Computed values

Calculations on Mo₅Nb₃ in Fmmm with HSEsol yield a volume of 15.8 Å³/atom.
Calculations on AgCu in Pmma with DFT (PBEsol) yield a density of 10.12 g/cm³, a mean distance to the nearest neighbour of 2.633 Å, a lattice constant a of 4.413 Å, a lattice constant b of 2.782 Å, a lattice constant c of 4.582 Å and a mean distance from the Cu site to its 12 nearest neighbours of 2.706 Å. When AgCu (amorphous) is measured, the density is 9.75 g/cm³ (metallic glass).
With HSE06 hybrid DFT, we obtain for SnGaInCdAs₄ in I4̄ a formation energy of -0.30 eV/atom.
Calculations on In₃AlN₂PAs in P1 (-2% strain applied along the [001] axis) with HSE06 hybrid DFT yield a lattice constant a of 5.362 Å, a lattice constant b of 5.467 Å, a lattice constant c of 6.238 Å, a density of 5.609 g/cm³, a mean distance to the nearest neighbour of 2.136 Å and a shortest distance from In to its first shell of neighbours of 2.187 Å.